First-principles data

We ran r²SCAN on MgFePt2 [P4/mmm] and found that its ε<sub>2</sub> at 3 eV excluding the intraband (Drude) term is 15 and its ε<sub>2</sub> at 5 eV excluding the intraband (Drude) term is 5.9.

When Y6Rh2Te3S [C2/m] is calculated with r2SCAN+rVV10, the CIELAB lightness L* is 66, the color coordinate a* is -3, the b* is -5 and the metric chroma C*<sub>ab</sub> is 6.